DFT results

formula, symmetry, case, method, remark, migration barrier for O by vacancies along the easiest path [eV]
Ti2Ta2O9, #65, "ion: O, by: vacancy, directions: 1", "r²SCAN+U (on a learned potential's structures, which DFT didn't relax again where its forces were small, with any size correction from that potential's own relaxations)", here with no correction for the supercell's size, 0.85
YSn2O3Cl, P4/nmm, "ion: O, by: vacancy, directions: 1", "r²SCAN+rVV10 (on a learned potential's structures, which DFT didn't relax again where its forces were small, with any size correction from that potential's own relaxations)", -, 0.33